r2SCAN run on hexagonal LiNi₆Si₄ (P-6m2, No. 187) finished: formation enthalpy = -0.5 eV per atom
r2SCAN run on trigonal BaSb₂O₆ (P-31m, No. 162) finished: formation enthalpy = -2.1 eV per atom